At the B3LYP-D4/C-PCM level, the first transition state in the aqueous cleavage of the Si-N bond of Si(NH2)3-N(SiH3)2 (a cluster model of silicon nitride) by water (helped by NH3) (3 further explicit waters, etchant at 1 mol/L, associative path; at this point: Si-O forms and H transfer) shows a Si-N bond distance (bond to the leaving group) of 1.781 angstrom, a magnitude of the imaginary frequency ν‡ of 765 1/cm, an interatomic distance r(Si-O) for the developing bond of 2.007 angstrom and a forming bond–leaving group bond angle of 87 deg.
At the optB88-vdW//rev-vdW-DF2 level, HI/CoSi₂(110) with mixed Co/Si termination (remark: the same calculation in rev-vdW-DF2 missed its lab check; some starts fell apart, so it may be short-lived) shows an E_ad (negative = bound) of -0.57 eV.
According to DFT (PBEsol), monoclinic P21/c ZrO₂ with 6.25% of the cation sites substituted by Mo and 3.12% left vacant for charge compensation (zero pressure, one Zr₂₉Mo₂O₆₄ SQS) (remark: not checked against measurements) has a shortest lattice parameter of the pseudocubic cell of 5.118 angstrom, a median of the three pseudocubic lattice parameters of 5.204 angstrom and a longest pseudocubic lattice constant of 5.264 angstrom.
At the r2SCAN meta-GGA level, N in an interstitial position in IrSi (Pnma, orthorhombic) (NH₃ and H₂ partial pressures of 1 bar each, compound formation neglected) (remark: not checked against measurements) shows a log₁₀ c_eq (dissolved N atoms per host atom, T = 100 °C) of -32.2, a log₁₀ c_eq (dissolved N atoms per host atom, T = 400 °C) of -17.5 and a log₁₀ c_eq (dissolved N atoms per host atom, T = 800 °C) of -10.5.
At the r2SCAN+rVV10 + harmonic transition-state theory on rescaled rev-vdW-DF2 geometries and vibrations level, inward C diffusion at stepped Mo(321) (starting at the energetically preferred surface site and ending at the preferred site in the first 2.15 Å below the surface, 1.8 C atoms/nm²) shows a log₁₀ k (T = 200 °C, k in s⁻¹) of -7.2, a log₁₀ k (T = 300 °C, k in s⁻¹) of -3.7 and a log₁₀ k (T = 400 °C, k in s⁻¹) of -1.2.
According to PBE0-D3(BJ)//ωB97X-D3(BJ), the product adduct in the gas-phase ligand-exchange reaction of IrCl₃ with Al(CH₃)₃ to give Ir(CH₃)Cl₂ and Al(CH₃)₂Cl (in the S = 1 spin state) (remark: not checked against measurements; strong spin-orbit coupling is left out) has a ΔH_298 with respect to the isolated reactants of -276.5 kJ mol⁻¹.
At the B3LYP-D4/C-PCM with no outer waters level, [Ru(C₃H₄N₂)(OH)(H₂O)₄]²⁺ in aqueous solution (octahedral, doublet, ligand bound by 1 ring N, protonated at ring N; ligand, in any protonation state: imidazole) shows a highest harmonic vibrational frequency of 3803 1/cm.
At the ωB97M-V/SMD//B3LYP-D4 level, the aqueous cleavage of the Hf-O bond of Hf(OH)3-OTi(OH)3 (a cluster model of doped or mixed HfO2) by HCl (microsolvated by 3 additional H2O, c(preassociated etchant) = 1 mol/L, entering ligand first adds to the metal center) (remark: this method missed its lab check; the change with temperature is unreliable; the metal has fewer neighbors than in many solids, so may react far more easily than its film; the metal may hold too few waters; ωB97M-V's barriers on metals are below measured ones; forms with a further bridge, which can be much lower, were left out) shows a Gibbs free energy of activation ΔG‡ at 80 °C for the greatest climb from the reactants or any previously reached minimum of 81.5 kJ mol⁻¹ and a log10 of the per-bond transition state theory rate in s⁻¹ at 80 °C with 1 M preformed etchant complex of 0.8.
According to HSE06 hybrid DFT, Hg on Zr's site in monoclinic ZrO2 (P21/c) (net spin 1 μB at charge -1 and 0 μB at charge -2) (remark: one charge is never the lowest (negative U); the host also self-traps holes; such values missed their lab check) has a PL FWHM (0 K, hole capture, initial charge -2) of 0.41 eV.
According to r2SCAN + Landauer transport, the a fault with a vector of about [0.56 -0.63 0.5], which began as the Al-rich antiphase boundary on (2 1 0) with displacement vector 1/2[1 -1 1] in CsCl-type NiAl (remark: this method missed its lab check on pure metals' clean boundaries; it slid to another displacement vector as it relaxed) has a RA product of 0.212 fΩ m², an average electron reflection coefficient of 17.7 % and an area-normalized Landauer conductance of 0.8359 ×10¹⁵ S/m².
According to r2SCAN + T-matrix and Boltzmann transport, H in an interstitial position in GaN (charge state -1, free-carrier scattering neglected, directionally averaged) (remark: this method missed its lab check on dopants that give free carriers; the defect's scattering is probably a little low) has a defect density threshold for 10% suppression of κ_ph at T = 300 K of 1.7e+19 per cm³ and a defect density threshold for 50% suppression of κ_ph at T = 300 K of 2.4e+20 per cm³.
At the ωB97M-V/SMD//B3LYP-D4 level, the aqueous cleavage of the Si-N bond of Si(NHSiH3)2(OH)-NHSiH3 (a cluster model of silicon nitride) by water (helped by H3PO4) (3 further explicit waters, etchant at 1 mol/L, associative path) (remark: this method missed its lab check) shows a Gibbs free energy change for forming the third intermediate (adduct) from the isolated reactants at 25 °C of 29.0 kJ mol⁻¹, a free energy of TS4 (2 hydrogen transfers) relative to the isolated reactants at 25 °C of 31.2 kJ mol⁻¹, a Gibbs free energy of the fourth intermediate (adduct) relative to the separated reactants at 25 °C of 17.5 kJ mol⁻¹, a ΔG for forming the fifth intermediate, an adduct, from the separate reactants at 25 °C of 7.7 kJ mol⁻¹, a free energy of the sixth transition state (Si-N bond breaking) relative to the isolated reactants at 25 °C of 25.3 kJ mol⁻¹ and a G_rel of the product complex (25 °C, reference: infinitely separated reactants) of -16.0 kJ mol⁻¹.
According to r2SCAN meta-GGA, the Si adatom on Rh-terminated Pnma Rh2Si(100) (bulk-terminated, minimum-surface-energy termination) (remark: this method missed its lab check on pure metals' adatoms) has a migration barrier parallel to [010] of 1.11 eV, a ΔE_f + ΔE_m for diffusive transport along [010], stoichiometric crystal at 300 °C of 2.55 eV, a diffusion barrier E_m perpendicular to [010] of 1.27 eV and an activation energy for diffusion perpendicular to [010] (formation + migration), stoichiometric crystal at 300 °C of 2.71 eV.
According to DD-PBE0 on HSE06 geometries, a vacancy of Hf next to a vacancy of O in HfZrO4 (Pc) (polar orthorhombic phase, Hf and Zr in alternate (001) planes, charge -1, spin 1/2, on the O site with 2 Hf and 1 Zr at a mean 2.11 Å, about C1 symmetry, nucleus: Zr with 7 O at 2.10 to 2.25 Å, 2.1 Å from the atom with the most spin) (remark: this charge is never the stable one) has a C_Q(⁹¹Zr) of -28.9 MHz and an atomic spin population (Voronoi partitioning) of -0.007 electrons.
At the r2SCAN meta-GGA level, Ge on Y's site next to N on O's site in cubic Y2O3 (Ia-3) (charge 0, C1 symmetry, atom: the defect's N, with 1 Ge, 3 Y and 2 O as neighbours) (remark: the defect has a further local mode, which wasn't calculated) shows a largest principal self-force constant with all other atoms frozen of 22.5 eV/Å², an on-site force constant along the intermediate principal axis (all other atoms fixed) of 8.14 eV/Å² and a smallest eigenvalue of the on-site force-constant matrix with all other atoms held fixed of 7.88 eV/Å².
According to RPBE on r2SCAN geometries, interstitial W in Ta2C (P-3m1) (remark: not checked against measurements) has an impurity formation energy of W with μ_W = E_bulk(W) of 7.86 eV.
At the ωB97M-V//r2SCAN+rVV10 level, acetone adsorbed on bare Cu2O(111) (coverage 0.81 per nm², intact) shows an energy of adsorption, negative when adsorption is favorable of -1.39 eV.
According to DFT (PBEsol), a rocksalt MgO/BeO (001) superlattice (4 and 2 cation planes in turn, stress-free, space group Pmn21, pseudocubic axes a ≤ b) (remark: the same calculation in PBEsol on the r2SCAN+rVV10 structure missed its lab check; the rock-salt cell is probably only metastable) has an optical dielectric constant ε_opt (E ∥ a) of 3.23, a high-frequency dielectric constant along b of 3.23 and an electronic (ion-clamped) permittivity along c of 3.25.
At the HSE06 hybrid DFT level, Ti on Ga's site in zinc-blende GaP (F-43m) (remark: this method missed its lab check on levels) shows a PL FWHM (300 K, hole capture, initial charge -1) of 0.21 eV.
At the r2SCAN+rVV10 level, the reaction O-H* + Hf(NMe2)4 → O-Hf(NMe2)3* + HNMe2 (Hf(NMe2)4 = tetrakis(dimethylamido)hafnium) at a full inhibitor layer of bis(dimethylamino)dimethylsilane (bound by SiMe2(NMe2)2 + 2 H* → SiC4H13N* + C2H7N; 2.0 per nm²), less one molecule per cell, on amorphous WO3 with 4.1 OH per nm² (a model of tungsten's native oxide) (1.46 nm² cell) (remark: not checked against measurements; one patch of a glass that a learned potential made) shows an E(adsorbed products) − E(separated reactants) of -1.45 eV and a ΔE_r for non-interacting reactants going to non-interacting products of -1.76 eV.
According to B2GP-PLYP-D3(BJ)//ωB97X-D3(BJ), the gas-phase ion-pair formation e⁻ + AlMe3(thf) → AlMe3⁻ + THF⁺ + e⁻ (thf: tetrahydrofuran) (remark: not checked against measurements) has a thermochemical threshold at 0 K of 10.43 eV.
At the HSE06-D3//r2SCAN+rVV10 level, Si₀.₅Ge₀.₅(100) with OH on each dimer's Si and H on its Ge, on alternate sides of the row, with adsorbed ZrCl₄ (molecularly adsorbed at 0.82 per nm²) (remark: not checked against measurements; one random arrangement of the alloy) shows an energy of adsorption, negative when adsorption is favorable of -1.36 eV.
At the ωB97M-V//PBE0-D3(BJ) level, the gas-phase reaction BiEt3 + NH3 → BiEt2(NH2) + C2H6 (remark: not checked against measurements; the barrier from the reactants' complex may be much higher) shows a single-step enthalpy of the transition state relative to separated reactants at 298 K of 183.7 kJ mol⁻¹, a Gibbs free energy of activation at 298 K and 1 bar (one step, relative to separated reactants) of 227 kJ mol⁻¹, a Gibbs free energy of activation at 500 K and 1 bar (one step, relative to separated reactants) of 256 kJ mol⁻¹ and a Gibbs free energy of activation at 700 K and 1 bar (one step, relative to separated reactants) of 285 kJ mol⁻¹.
At the r2SCAN meta-GGA level, a Ga atom (with a share of the trapped electrons; neighbours O at 1.90, 1.93 and 1.97 Å; nearest metal Zn at 2.41 Å; 2.93 Å from the defect) at an O vacancy holding one H (charge -1; as H on metal; the missing O was bonded to 1 Ga and 2 Zn; nearest metals Zn at 1.8 Å, Zn at 2.1 Å, Zn at 2.7 Å, Zn at 2.7 Å and Ga at 2.9 Å) in amorphous GaZnO_x (Ga/Zn = 1/5) (remark: not checked against measurements; a learned potential made the glass; metals trap two of the electrons, and in HSE06 such forms are almost never as stable as charge +1; without the cell's charged background, about 0.2 eV higher per unit of positive charge; with the core hole its sign may differ) shows a ΔE_B(Ga 1s, initial state) with respect to the pristine-film Ga average of 0.15 eV and an initial-state Ga 1s core-level binding energy shift relative to the same atom in the defect-free structure of 0.36 eV.
According to r2SCAN+rVV10, the reaction AlHMe2 → AlMe2* + H* (AlHMe2 = hydridodimethylaluminium) on clean (100)-oriented TiN surface (1.16 nm² surface unit cell) has a QTAIM charge of the reacting Al atom at the transition state of 2.04 e and a QTAIM charge of the reacting H atom at the transition state of -0.50 e.
At the DD-RSH-CAM level, interstitial Pd in beta-Ga2O3 (C2/m) (remark: a lower state may be missing; this method missed its lab check on levels) shows a ZPL position for hole capture by a center of charge +1 of 3.00 eV, a relaxation energy E_rel (hole capture, initial charge +1) of 1.55 eV, a ⟨ħω⟩ (h⁺ capture, initial q = +1) of 55 meV, a S (Huang–Rhys, lower bound) for h⁺ capture at q = +1 of 28.1, a classical energy barrier for hole capture by multiphonon emission at charge +1 of 0.34 eV and an emission maximum assuming radiative hole capture by a center of charge +1 of 1.45 eV.
According to r2SCAN meta-GGA, Fe incorporated on the Si sublattice in β-Si₃N₄ (P6₃/m, hexagonal) (overall spin moment 4 μB when the defect charge is 0, 5 μB when it is -1) (remark: the spin is unsure; may be a broken-symmetry spin state; from an extrapolated curve; such values missed their lab check) has a Franck–Condon relaxation energy in charge state 0 after a vertical transition from charge state -1 of 0.57 eV and a Huang-Rhys parameter for charge state 0, from the relaxed geometry of charge state -1 of 6.7.
According to PBE0-D3(BJ)//ωB97X-D3(BJ), gaseous RhCp(N2) (name: (cyclopentadienyl)(dinitrogen)rhodium) (remark: the singlet is spin-contaminated, so the true gap may differ much; a ground state's spin is unsure) has a relative electronic energy of the singlet (triplet = 0) of 0.12 eV.
According to ωB97M-V//ωB97X-D3(BJ), the gas-phase dissociation Co(CO)(NO)(SMe2) → Co(CO)(NO) + Me2S (remark: not checked against measurements; spin-contaminated) has a 0 K bond dissociation energy of 1.17 eV.
According to r2SCAN+rVV10, SnCl₄/anatase-TiO₂(101), clean surface (molecularly adsorbed at 0.86 per nm²) (remark: not checked against measurements) has an energy of adsorption, negative when adsorption is favorable of -1.60 eV.
At the optB88-vdW//rev-vdW-DF2 level, the reaction Mo(N(CH3)2)4(NH3)* → Mo(HN(CH3)2)(N(CH3)2)3(NH2)* on Mo/N-terminated β-Mo2N(001) (remark: the same calculation in rev-vdW-DF2 missed its lab check; only an estimate, as no saddle converged) shows a forward barrier E_a,fwd, referenced to the adsorbed reactant of 0.28 eV.
According to ωB97M-V without VV10//ωB97X-D3(BJ), gaseous AcOtBu (name: tert-butyl acetate) has a dipole moment of 1.95 D and a mean static electronic polarizability ⟨α⟩ of 12.3 Å3.